compound & symmetry & system & functional & result \\
\hline
Cd$_3$S$_2$Te(010) slab & Imm2 & 19.3 Å thick film & r2SCAN+D3(BJ)-ATM+SOC & ionization potential (IP) 5.41 eV \\
Ni$_3$Ru$_2$Si$_5$ & Cmmm & - & PBEsol & ΔE$_f$ -0.49 eV per atom \\